rev-vdW-DF2 with HSE06 band edges gives interstitial Ti in GaAlSb2 in P-4m2 (an ordered alloy, with the pure elements as reservoirs) (remark: a lower state may be missing; not checked against measurements) a formation energy for EF in the middle of the band gap of 1.24 eV and a thermodynamically stable charge state at EF = E_VBM + Eg/2 of 1 e.
r²SCAN+rVV10 predicts that interstitial B at the coincidence interface of tetragonal MoSi2(110) with two sheets of graphene (one solute atom per 0.71 nm², matched at 4:13 surface cells, rotated by 13.9°, graphene strained by 2.1% and 1.8%) (remark: not checked against measurements; an idealized interface, with no sites tried inside the graphene) has a segregation energy of the most favorable segregation site, with respect to an interstitial site in bulk MoSi2 (negative for binding) of -1.46 eV.
r2SCAN predicts that Br_O in ferroelectric LiTaO3 in R3c has a shortest Br–Li bond length, q = 0 of 2.27 Å and a magnitude of the Br displacement from its lattice site for defect charge 0 of 0.37 Å.
DD-r²SCAN gives W_Hf in HfO2 in Pca2_1 (net spin 1 μB at charge +1 and 2 μB at charge 0) (remark: such values missed their lab check) a spectral width of the emission at T = 0 K (e⁻ capture, initial q = +1) of 0.56 eV and a FWHM at 0 K of the luminescence from hole capture by a centre of charge 0 of 0.54 eV.
r2SCAN gives an O atom (bonded to 4 Zn at 1.91 to 2.08 Å) in amorphous gallium zinc oxide with an atomic Ga:Zn ratio of 1:5 (defect-free, quenched sample 3) (remark: such values missed their lab check; a learned potential made the glass) a ¹⁷O quadrupolar coupling constant C_Q of -2.66 MHz and an EFG asymmetry parameter η of 0.58.
PBEsol predicts that a periodic stack of TiO2 and SnO2 (101) layers sharing one rutile lattice (3 and 1 cation planes in turn, stress-free, space group Pc, the ideal rutile cell's axes, single domain at 0 K and fixed strain) (remark: the same calculation in r2SCAN+rVV10 missed its lab check; the rutile cell can't hold a distortion that may lower it; functionals disagree on whether it's polar; the cell is polar, so this may be a frozen ferroelectric's response; undoped rutile TiO2 comes out much too soft) has an out-of-plane dielectric constant between fields of ±1 MV/cm of 43.8, a P_ind at 1 MV/cm along the stacking direction, stiffer sense of 3.78 μC cm⁻², an energy storage density at E = 1 MV/cm perpendicular to the layers, stiffer sense of the field of 1.89 J/cm³, an induced polarisation at 1 MV/cm normal to the layers, in the softer sense of 3.80 μC cm⁻² and a Wst at 1 MV/cm out of plane, in the softer sense of 1.90 J/cm³.
HSE06 predicts that Ba_Zr in baddeleyite (ZrO2) (net spin 1 μB at charge +1 and 0 μB at charge 0) (remark: the same atoms are lower as another defect; the host also self-traps holes; such energies were too low in their lab check) has a vertical photoionisation energy for hole release from charge state +1 of 2.19 eV.
TASK on r²SCAN geometries predicts that BAs (space group F-43m) doped with C to 2.3×10²¹ cm⁻³ (6.25% substitution of As) (periodic array of neutral dopants, at the undoped r2SCAN lattice, no spin-orbit coupling) (remark: not checked against measurements) has a computed Eg (undoped host) of 1.579 eV.
ωB97M-V//r²SCAN+rVV10 predicts that SiMe3(NMe2) adsorbed on AlN(0001), with OH on three in four of the top Al atoms and H2O on the rest (coverage 1.00 per nm², intact) (remark: not checked against measurements; the slab has an unscreened polarization field; the surface is metastable, as it has a lower form) has an adsorption energy, defined as E(adsorbate/surface) − E(surface) − E(free adsorbate) of -0.73 eV.
r²SCAN+rVV10 predicts that zinc-blende-type AlN alloyed with Ca and Sn at cation fractions of 4.17% and 4.17%, respectively (stress-free, one quasi-random Al44Ca2Sn2N48 cell) (remark: not checked against measurements) has a cell parameter a of 4.423 Å.
RPBE//rev-vdW-DF2 gives CH3 adsorbed on Al/Ni-terminated NiAl(110) precovered with 3.0 (EtCp) per nm² (1.64 nm² cell) (remark: the same calculation in rev-vdW-DF2 missed its lab check on clean surfaces) an energy of adsorption (negative = exothermic) of -1.56 eV.
LAK on r²SCAN geometries gives an O atom (bonded to 2 Ga and 1 Zn; 3.93 Å from the defect) at interstitial H (charge -1; as a hydroxyl; nearest metals Ga at 2.2 Å, Ga at 2.2 Å, Zn at 2.4 Å, Ga at 2.9 Å and Ga at 3.1 Å) in amorphous gallium zinc oxide with an atomic Ga:Zn ratio of 2:1 (remark: such values missed their lab check; a learned potential made the glass; metals trap two of the electrons) a ¹⁷O quadrupolar coupling constant C_Q of 5.53 MHz.
PBEsol ΔSCF on HSE06 geometries predicts that a Si atom (bonded to 4 O at 1.59 to 1.69 Å; 2.5 Å from the defect's centre; 0.9 Å into the amorphous SiO2 from the SiO2/Hf0.5Zr0.5O2 interface nearest the channel's lower face) at interstitial H (charge -1; 1.6 Å into the amorphous Hf0.5Zr0.5O2 from the SiO2/Hf0.5Zr0.5O2 interface nearest the channel's lower face) in a stack of Hf0.5Zr0.5O2/SiO2 on Si(001) (remark: atoms' shifts narrowly missed their lab check; one small model of the interface; includes a wider rearrangement of the stack; the frozen core made Si's shifts 12% too large in test molecules; includes this model's interface dipole) has a Si 2p binding energy minus its mean over interior atoms of the silicon without the defect of 3.41 eV, an initial-state Si 2p CLS vs. the mean line of the defect-free Si interior of 1.57 eV and a Si 2p BE shift due to core-hole screening, relative to the mean line inside the Si in the absence of the defect of 1.84 eV.
r²SCAN with HSE06 band edges gives W_i in GaAl3P4 in P-43m (an ordered alloy, in the growth that favours it most, with chemical potentials relative to the elements of 0 eV for W) (remark: a lower state may be missing; not checked against measurements) a ΔEf(q = +2) with the Fermi energy at the VBM of 2.32 eV, a ΔEf(q = +1) with the Fermi energy at the VBM of 2.99 eV, a ΔEf(q = 0) with the Fermi energy at the VBM of 4.26 eV and a formation energy for EF in the middle of the band gap of 4.14 eV.
HSE06-D3(BJ)//r²SCAN+rVV10 predicts that the reaction O-Zr(NEtMe)3* + H2O → O-Zr(NEtMe)2(OH)* + HNEtMe (co-reactant's ligand exchange; following O-H* + Zr(NEtMe)4 → O-Zr(NEtMe)3* + HNEtMe; the grafted Zr is bonded to one O and one OH of the surface) on hydroxylated hexagonal La2O3(0001) with a surface OH concentration of 10.0 × 10¹⁴ cm⁻² (1.20 nm² cell) (remark: not checked against measurements) has a reactant adsorption energy (negative if bound) of -0.85 eV, a reaction energy after desorption of the gaseous product, relative to the separated reactants of -0.12 eV, an energy of reaction from isolated reactants to adsorbed products, before any product desorbs of -1.34 eV and an energy required to desorb the gaseous product of 1.22 eV.
HSE06 gives the Cl-decorated V_As near the interface between Al2O3 and cation-terminated In0.5Ga0.5As(001) (2.0 Å into the In0.5Ga0.5As from interface 1, the upper cation-terminated (001) face of In0.5Ga0.5As against Al2O3) (remark: one site in one model; this method missed its lab check) an isotropic 115In hyperfine parameter at the most spin-polarized atom in charge state +1 of 8023.9 MHz.
PBE0-D3(BJ)//ωB97X-D3(BJ) gives the reactant complex of the gas-phase ligand exchange TaH3F2 + AlH3 → TaH4F + AlH2F (singlet) (remark: not checked against measurements) an enthalpy minus the summed enthalpies of the isolated reactants, all at 298 K of -138.0 kJ mol⁻¹.
HSE06 on r²SCAN geometries predicts that an O atom (bonded to 1 Ga and 3 Zn at 1.88 to 2.19 Å) in amorphous gallium zinc oxide with an atomic Ga:Zn ratio of 1:1 (defect-free, quenched sample 4) (remark: such values missed their lab check; a learned potential made the glass) has a ¹⁷O quadrupolar coupling constant C_Q of -3.35 MHz.
B3LYP-D4/C-PCM with 12 explicit outer waters predicts that aqueous [Au(C2H8N2)2]³⁺ (square planar, singlet, ligand bound by 4 amine N; ligand, in any protonation state: ethylenediamine) has an average Au–N(amino) bond distance of 2.059 Å, a number of hydrogen bonds donated to outer-sphere water molecules of 8 and a number of solute–outer water hydrogen bonds with the solute as acceptor of 0.00.
rev-vdW-DF2 gives the band of the antisymmetric Mo-F stretch of F bonded to Al and Mo (mixed with the motion of the slab's own bonds; 2 modes per cell) at the reacting site after the step MoF6 → MoF5* + F* on Al(111) with no preadsorbed species (1.1 nm² cell) (remark: not checked against measurements; the product may have lower forms; less sure, as it couples to atoms that were held) an absolute IR intensity A per cell (E-field perpendicular to the surface) of 0.3 km/mol.
rev-vdW-DF2//r²SCAN+rVV10 predicts that a neutral S atom on Si's site in H-passivated Si(001)-(2×1) with −1.5% biaxial in-plane strain (2.29 nm² cell) (remark: r2SCAN+rVV10 missed its lab check; the dopant has lost some of that site's bonds) has a ΔE(9→2), negative when favorable of -0.12 eV.
LAK on r²SCAN geometries predicts that an O atom (bonded to 2 Ga and 1 Zn; 3.57 Å from the defect) at an O vacancy (charge +2; the missing O was bonded to 3 Ga; nearest metals Ga at 2.2 Å, Ga at 2.5 Å, Ga at 2.6 Å, Ga at 3.1 Å and Zn at 3.1 Å) in amorphous gallium zinc oxide with an atomic Ga:Zn ratio of 5:1 (remark: such values missed their lab check; a learned potential made the glass) has a ¹⁷O quadrupolar coupling constant C_Q of 4.57 MHz.
r²SCAN on HSE06 geometries predicts that B on Si's site next to Ge on Si's site in 4H-SiC in P63mc (4H polytype, charge 0, spin 1/2, on the hexagonal site of Si and the hexagonal site of Si, about C1 symmetry, nucleus: B with 3 C at 1.64 to 1.67 Å, part of the defect, 2.42 Å from the atom with the most spin) has a ¹¹B quadrupolar coupling constant CQ of 3.76 MHz and a Voronoi spin population of the atom of 0.015 electrons.
r²SCAN-D4//ωB97X-D3(BJ) predicts that the gas-phase dissociative ionization e⁻ + HfMe(NMe2)2 → HfMe(NMe2) + NMe2⁺ (rearranged) + 2 e⁻ (remark: not checked against measurements; the spin-orbit correction may lower a closed shell slightly too much) has a thermochemical reaction threshold ΔE(0 K) of 9.92 eV.